First-principles data

Task: estimate the r2SCAN-L result for TaWIr10 [C2/m].
Answer: mean density of states in a window of roughly ±0.4 eV centred on EF 0.656 states/eV per atom

Task: estimate the r2SCAN result for WFe2Ni [P4/mmm] (at 2.5 gigapascals).
Answer: mean density of states in a window of roughly ±0.2 eV centred on EF 0.497 states/eV per atom, mean carrier speed at the Fermi energy 3.747 10⁵ m/s, spin polarization around the Fermi energy -46.13 % and maximum local spin moment 1.688 Bohr magnetons

Q: What does PBEsol give for Cs2CaMgAs2 [P-4m2] (remark: without LO-TO splitting)?
A: The highest phonon wavenumber at q = 0 (without LO–TO splitting) is 242 cm-1.

Task: estimate the evGW@r2SCAN result for indium tantalate [I4_1/a].
Answer: calculated band gap 4.53 eV

Q: What does LDA give for KTlO [R-3m]?
A: The C13 is 21.90 GPa, the C33 is 25.20 GPa, the C44 is 15.04 GPa and the isotropic Poisson ratio (VRH) is 0.363.

Q: What does r2SCAN+SOC give for Sc4Au3In [R-3m] (at 4.5 gigapascals)?
A: The mean density of states in a window of roughly ±0.2 eV centred on EF is 0.642 states/eV per atom.

Task: estimate the AM05 result for MnIn [P4/mmm].
Answer: frequency of the lowest Γ-point optical mode (negative values denote imaginary frequencies) 167.4 cm-1

Q: What does r2SCAN give for ScAuGe [F-43m] (under uniaxial strain of +1.6% in the [111] direction, other dimensions fixed)?
A: The calculated band gap is 0.33 eV.

Task: estimate the PET-OMAD-S (machine-learned potential) result for Ag2GaAlS4 [I-4].
Answer: volume 20.8 Å3/atom

Q: What does r2SCAN give for Hf4CuZnN2 [P-6m2]?
A: The mean density of states in a window of roughly ±0.2 eV centred on EF is 0.561 states/eV per atom.

Task: estimate the HSE06 result for MnP-type PdSi [Pnma] (-3.6% uniaxial strain along [001]).
Answer: calculated band gap 0.00 eV
When unstrained PdSi (B31, Pnma) is measured, the band gap is 0 eV (a metal, no gap).

Q: What does PBEsol give for MgAg2GeSe4 [I-4] (+1.6% uniaxial strain along [100])?
A: The volume is 25.3 Å3/atom.

Task: estimate the SOGGA11 result for TiNi2Si2 [P4/mbm].
Answer: mean density of states in a window of roughly ±0.2 eV centred on EF 0.669 states/eV per atom and maximum local spin moment 0.000 Bohr magnetons

Task: estimate the r2SCAN result for GdSc3In2N6 [P3m1].
Answer: effective mass of electrons 0.35 m0

Task: estimate the PBEsol result for SrFeIrSe6 [P312].
Answer: polycrystalline transverse sound velocity 1.667 km s⁻¹ and θD^el 198.0 K

Task: estimate the TPSS result for InGa2AsNSb [P1] (remark: doubtful: it includes the strain energy of another functional's geometry).
Answer: mixing energy relative to InGa2As2Sb and InGa2N2Sb in the Cm structure 11.71 meV/atom